First-principles data

r²SCAN gives Li₂B₂S₅ (Cmcm) an energy separation between the two highest valence bands of 0.38 eV.